Calculations on a trigonal Ni2Rh7(0001) slab (P-31m) (12.8 Å film) with r2SCAN yield a surface energy of 1.9 J/m².